Crystal; System; Functional; Remark; Log10 of the uptake rate on Ru(0001) over that on Si3N4 (150 °C); Log10 of the uptake rate on Ru(0001) over that on Si3N4 (250 °C); Log10 of the uptake rate on Ru(0001) over that on Si3N4 (350 °C)
bare Ru(0001) vs. amorphous Si3N4, NH2 and NH densities 4.3 and 4.3 nm⁻²; "initial uptake of tricarbonyl(2,3-dimethylbutadiene)ruthenium after the inhibitor butanal (100 Pa; a full layer wherever it stays), gas-phase precursor at a pressure of 10 Pa"; transition-state theory on rev-vdW-DF2//r²SCAN+rVV10 (no better than guessing on published processes); "this method missed its lab check on sticking probabilities; first steps on ideal surfaces, not a film's selectivity; one patch of a glass that a learned potential made; the slab has a lower form; this approach missed its lab check on selectivity; uptake on Ru(0001) may be too high"; -0.4; -0.8; -1.9